indium gallium scandium nitride (In3GaScN5) (space group #160)
functional: GGA-PBE
hole effective mass mh* harmonically averaged over directions: 0.481 m₀